Hf3TiAs4 (P3m1), (11-20) surface, 5.6 Å film by r²SCAN → computed bandgap 0.0 eV
WO2 (#70) by GGA-PBEsol → computed bandgap 0.0 eV